Computed values

According to r2SCAN+U, Ge2MoO6 (I41md, No. 109) has a heat of formation of -1.92 eV per atom.

At the r2SCAN+rVV10 level, Au2SbSe3 (C2/m, No. 12) shows a heat of formation of -0.10 eV per atom.

At the DFT (r2SCAN) level, MnAl3 (Pm-3m, No. 221) shows a heat of formation of -0.19 eV per atom. Experiment gives MnAl3 (phase not stated) a formation enthalpy of -15.3 kcal/mol (298 K).

According to DFT (r2SCAN), Cu2Zr2O5 (P21, No. 4) (no spin) has a heat of formation of -2.60 eV per atom.

According to DFT (r2SCAN), lithium superoxide (LiO2) (R-3m, No. 166) has a heat of formation of -0.99 eV per atom.

According to r2SCAN+rVV10, MgHgZn2Te4 (I-42m, No. 121) has a heat of formation of -0.55 eV per atom.

According to DFT (r2SCAN), B1 yttrium nitride has a heat of formation of -1.96 eV per atom. Experimentally, it has a formation enthalpy of -71.5 kcal/mol (fcc, 298 K).

According to DFT (r2SCAN), MnMoO(PO4) (C2/c, No. 15) has a heat of formation of -2.13 eV per atom.

According to r2SCAN+rVV10, Na2NbSe3 (P-1) has a heat of formation of -1.13 eV per atom.

According to r2SCAN+U, Li2CoO2 (Ibca) has a heat of formation of -1.72 eV per atom.

At the r2SCAN+rVV10 level, LaBiRuO5 (P21/c, No. 14) shows a heat of formation of -2.07 eV per atom.

According to r2SCAN+U+rVV10, W2MoO7 (P2/c, No. 13) has a heat of formation of -2.10 eV per atom.

At the DFT (r2SCAN) level, Ti3Nb5S12 (P321, No. 150) shows a heat of formation of -1.48 eV per atom.

According to DFT (r2SCAN), Sr3Y2P4 (Cmcm, No. 63) has a heat of formation of -1.46 eV per atom.

According to DFT (r2SCAN), PdGa2O5 (C2/c, No. 15) has a heat of formation of -1.42 eV per atom.

According to DFT (r2SCAN), NbCrCo2 (P4/mmm, No. 123) has a heat of formation of -0.01 eV per atom.

According to DFT (r2SCAN), CsSeO2F (Pnma, No. 62) has a heat of formation of -1.68 eV per atom.

At the DFT (r2SCAN) level, CaCr6Sn (Cmcm) shows a heat of formation of -0.09 eV per atom.

At the r2SCAN+U+rVV10 level, K2AgCuF6 (P21/c) shows a heat of formation of -2.23 eV per atom.

According to DFT (r2SCAN), In3B4 (C2/m, No. 12) has a heat of formation of 0.05 eV per atom.

According to DFT (r2SCAN), YMnO4 (I41/amd, No. 141) has a heat of formation of -2.64 eV per atom.

According to r2SCAN+rVV10, ScInSe3 (Fddd) has a heat of formation of -1.26 eV per atom.

According to DFT (r2SCAN), CaVN2 (R-3m, No. 166) has a heat of formation of -1.20 eV per atom.

At the r2SCAN+U level, cobalt pyroarsenate (Co2As2O7) (Cc, No. 9) shows a heat of formation of -1.42 eV per atom.

According to DFT (r2SCAN), Co2TiIn (P63/mmc, No. 194) has a heat of formation of -0.10 eV per atom.

According to DFT (r2SCAN), Ru7C (P-3m1, No. 164) has a heat of formation of 0.15 eV per atom.

At the DFT (r2SCAN) level, Na6Ag6ClF23 (Cm, No. 8) shows a heat of formation of -1.85 eV per atom.

According to DFT-PBEsol, FeNi3GaGe3 (Pm) has a heat of formation of -0.29 eV per atom.

At the r2SCAN+U level, CuCo2FeO5 (Cmcm, No. 63) shows a heat of formation of -1.09 eV per atom.

According to DFT (r2SCAN), Hf2CuSi3 (Amm2, No. 38) has a heat of formation of -0.60 eV per atom.

At the DFT (r2SCAN) level, Ga2IrO5 (C2/c, No. 15) shows a heat of formation of -1.58 eV per atom.

At the r2SCAN+U level, Cu6FeAlRh6O15 (P3m1) shows a heat of formation of -1.13 eV per atom.